Simulation summary

With r2SCAN on HSE06 geometries, we obtain for the (N(O) + N(O)) complex in bixbyite In2O3 in Ia-3 (spin-1/2 center with charge +3 and roughly C1 symmetry) a N↑ − N↓ summed over all In atoms of 0.07 electrons, a N↑ − N↓ summed over all N atoms of 0.82 electrons and a N↑ − N↓ summed over all O atoms of 0.10 electrons.